Simulation summary

1. trigonal Sc₄Ti₂O₃N₃ (P-3m1): r2SCAN computed bandgap 0.00 eV
2. tetragonal La₂FeTiPN₃ (P4/nmm): r2SCAN maximum magnetic moment on an individual atom 2.61 Bohr magnetons, μ_0M_s 0.00 T, FM stabilisation energy against the most favourable competing order -313 meV per magnetic atom
3. TlAgS2 (P2/c), (11-1) surface: r2SCAN surface energy γ 0.19 J m-2
4. trigonal MgVMo₃N₆ (P-31m), (0001) surface plane: r2SCAN workfunction 3.12 eV